Na₆InBr₈ (space group Fm-3m, #225) by r2SCAN+rVV10 => average QTAIM charge of Na 0.87 e, average QTAIM charge of In 1.09 e, average QTAIM charge of Br -0.79 e
CaFeRuB₂ (space group I-4m2, #119) by r²SCAN => E_form -0.30 eV atom⁻¹
Sc₁₁Ga₄Al₉ (space group Cmmm, #65) by r²SCAN => resistivity–mean free path product along the worst axis 88.8 ×10⁻¹⁶ Ω m²
K₂CuPdF₆ (space group I4/mmm, #139) by r²SCAN => mean atomic volume 14.3 Å³ per atom
Heusler Ni₂FeGa by r2SCAN with spin–orbit coupling => Ni orbital magnetic moment (spin quantization axis along a) 0.033 μB, Fe orbital magnetic moment (spin quantization axis along a) 0.039 μB
CsH3 (space group Cmcm) by r²SCAN => electron effective mass along c 0.58 m0, electron effective mass along the b axis 0.74 m0, electron effective mass along [100] 0.96 m0
Ti₅FeCo₆ (space group Immm, #71) by r²SCAN => calculated band gap 0.00 eV
Li2CdCoF6 (space group R3) by r2SCAN+U shifted to the HSE06 gap => photon energy at which the direct absorption coefficient reaches 1 μm⁻¹ 5.70 eV, calculated excess of the optical onset over the energy gap 1.37 eV, photon energy at which the direct absorption coefficient reaches 10 μm⁻¹ 7.15 eV, absorption coefficient at 589 nm from direct transitions 0.00 per μm, ideal solar cell efficiency η (thickness L = 0.5 μm, direct absorption) 0.0 %
ZrI2 (space group Pmn21) by r2SCAN+rVV10 => calculated Eg^dir 0.40 eV, bandgap calculated with spin–orbit coupling (SOC) 0.28 eV [expt.: band gap 0.1 eV (β (WTe2 type), approximate, electrical)]
C₇H₆Cl₂N₂O (space group P2₁/c, #14) by r2SCAN+rVV10 => calculated band gap 4.15 eV
C14H14O3S (space group P-1) by HSE06 => calculated Eg^dir 3.51 eV, bandgap calculated with spin–orbit coupling (SOC) 3.51 eV
RuO₃ (space group P6₃22, #182) by r²SCAN => average QTAIM charge of Ru 2.26 e, average QTAIM charge of O -0.75 e